Calculated properties

breakdown of CH3CH already adsorbed on Hf/N-terminated HfN(100) into CH3* and CH* was studied in RPBE//rev-vdW-DF2 (remark: not checked against measurements), where its reaction energy with each species adsorbed separately equals 0.32 eV. Within rev-vdW-DF2, SiH3Cl* → SiH2Cl* + H* on Cl-precovered Co/Si-terminated CoSi(100) (8.5 Cl/nm²) (surface cell area 1.17 nm²) (remark: not checked against measurements; the surface itself rearranges; an adsorbed state may be short-lived; the layer rearranges into a higher form than its reference, and a lower one may exist) is found to have a reaction energy with each species adsorbed separately of 0.37 eV. Within optB88-vdW//rev-vdW-DF2, the reaction H2O* → OH* + H* on Mo(110) precovered with 6.2 I per nm² (1.12 nm² cell) (remark: not checked against measurements) is found to have a reaction energy with each species adsorbed separately of -1.12 eV. SiHCl3* → SiHCl2* + Cl* on Br-precovered, Si-terminated Mo3Si(110) (7.4 Br/nm²) (surface cell area 1.35 nm²) was studied in r2SCAN+rVV10//rev-vdW-DF2 (remark: not checked against measurements; an adsorbed state may be short-lived), where its reaction energy with each species adsorbed separately equals 1.80 eV. the decomposition of AlH(CH3)2* to AlH(CH3)* + CH3* on CH2CHCH2-covered Al/Ir-terminated IrAl(110) at 2.9 CH2CHCH2/nm² (surface cell area 1.02 nm²) was studied in RPBE//rev-vdW-DF2 (remark: this method puts whole depositions too far uphill; a bond is so stretched that an adsorbate may be little more than its pieces), where its reaction energy with each species adsorbed separately equals -0.31 eV. The etch step *RuF2 + *F → RuF3(g) (the Ru is an adatom, and takes F from the terrace) on RuAl(110) with 1.0 F per nm² on the terrace (1.00 nm² surface cell) was studied in rev-vdW-DF2//r2SCAN+rVV10 (remark: not checked against measurements; a structure isn't fully relaxed; its electronic state is in doubt; r2SCAN+rVV10's magnetism here may be an artefact; the open-shell product is less sure), where its reaction energy to the separated products equals 5.43 eV, its ΔE_des of the gaseous product equals 4.62 eV and its product desorption energy from the most stable adsorption geometry found equals 5.32 eV. Within rev-vdW-DF2//r2SCAN+rVV10, the reaction Ga(CH3)3(g) → Ga(CH3)2* + CH3* (dissociative adsorption) at the two atoms of one dimer (bare Ge and bare Ge) on otherwise Cl-passivated Ge(001)-2×1 surface (2.56 nm² surface cell) (remark: not checked against measurements) is found to have a reaction energy relative to the separated reactants of -2.15 eV. Within optB88-vdW//rev-vdW-DF2, CN* → C* + N* on Ni/Si-terminated NiSi(111) (remark: not checked against measurements; the surface itself rearranges) is found to have a reaction energy with each species adsorbed separately of -0.02 eV.